First-principles data

formula  symmetry  theory  permittivity at 633 nm (ε1)  permittivity at 633 nm (ε2)
CaAuIn6  #123  DFT (r2SCAN)  -12  30
CsCl-type GdAl  -  DFT (r2SCAN)  2.0  30